Calculated properties

compound & space group & system & method & r$_{min}$(F–P), charge state q = +1 [Å] & r$_{min}$(F–Al), charge state q = -1 [Å] \\
\hline
cubic ordered In$_{0.25}$Al$_{0.75}$P & No. 215 & F$_{\mathrm{i}}$ center, chemically ordered alloy & DD-RSH-CAM & 1.72 & 2.07 \\